Simulation summary

Q: What does PBEsol on HSE06 geometries give for N on O's site next to Nb on Zr's site in monoclinic ZrO2 in P21/c (charge +1, spin 1/2, on the O site with 3 Zr at a mean 2.09 Å, about C1 symmetry, nucleus: Zr with 6 O at 2.03 to 2.27 Å and 1 N at 2.25 Å, 2.25 Å from the atom with the most spin) (remark: hardly checked against measurements for such a metal; this charge is never the stable one; the isotropic part lacks core polarization)?
A: The anisotropic component (A∥ − A_iso)/2 of the ⁹¹Zr hyperfine tensor is 0.33 MHz.

Q: What does r²SCAN on HSE06 geometries give for the Zr(Hf)-Sc(Hf) complex in m-hafnium dioxide (charge +1, spin 1, about C1 symmetry, nucleus: Zr with 7 O at 2.04 to 2.28 Å, part of the defect, 4.53 Å from the atom with the most spin) (remark: the isotropic part lacks core polarization; in a test radical the isotropic part was over 25% off the all-electron value)?
A: The anisotropic component (A∥ − A_iso)/2 of the ⁹¹Zr hyperfine tensor is -0.14 MHz.

Task: estimate the DD-PBE0 on HSE06 geometries result for Zr on La's site next to interstitial O in hexagonal La2O3 in P-3m1 (charge 0, spin 1/2, about Cs symmetry, nucleus: Zr with 5 O at 2.01 to 2.13 Å, part of the defect, 3.33 Å from the atom with the most spin) (remark: this charge is never the stable one; the isotropic part lacks core polarization).
Answer: anisotropic component (A∥ − A_iso)/2 of the ⁹¹Zr hyperfine tensor -2.27 MHz

Q: What does r²SCAN on HSE06 geometries give for La on Zr's site next to W on Hf's site in HfZrO4 in Pc (polar orthorhombic phase, Hf and Zr in alternate (001) planes, charge -1, spin 1, about C1 symmetry, nucleus: Zr with 7 O at 2.04 to 2.25 Å, 3.43 Å from the atom with the most spin) (remark: hardly checked against measurements for such a metal; the isotropic part lacks core polarization; in a test radical the isotropic part was over 25% off the all-electron value)?
A: The anisotropic component (A∥ − A_iso)/2 of the ⁹¹Zr hyperfine tensor is -0.28 MHz.

Task: estimate the PBEsol on HSE06 geometries result for the Cuᵢ-Zr(Si) complex in alpha-quartz silicon dioxide (charge 0, spin 1/2, about C1 symmetry, nucleus: Zr with 4 O at 1.93 to 2.00 Å and 1 Cu at 2.61 Å, part of the defect, 2.61 Å from the atom with the most spin) (remark: hardly checked against measurements for such a metal; this charge is never the stable one; the isotropic part lacks core polarization).
Answer: anisotropic component (A∥ − A_iso)/2 of the ⁹¹Zr hyperfine tensor -10.2 MHz

Q: What does PBEsol on HSE06 geometries give for the Zr(Al)-Be(Al) complex in wurtzite aluminum nitride (charge +1, spin 1/2, about C1 symmetry, nucleus: Zr with 5 N at 2.02 to 2.90 Å, part of the defect, 3.79 Å from the atom with the most spin) (remark: the isotropic part lacks core polarization)?
A: The anisotropic component (A∥ − A_iso)/2 of the ⁹¹Zr hyperfine tensor is -0.35 MHz.